Calculated properties

[r2SCAN meta-GGA] beta-Si3N4 [No. 176], P_N center, global-minimum configuration found for each charge state (remark: not checked against measurements): lowest diagonal component of the elastic dipole tensor in its principal axes, for charge state +2 and a Fermi level at the valence band edge (positive if it swells the crystal) = -0.9 eV, middle eigenvalue of the elastic dipole tensor, charge state +2, EF at the valence band maximum (positive for lattice expansion) = 29.6 eV, P_max(q = +2, EF = E_VBM), largest eigenvalue of the elastic dipole tensor (positive = expansion) = 29.6 eV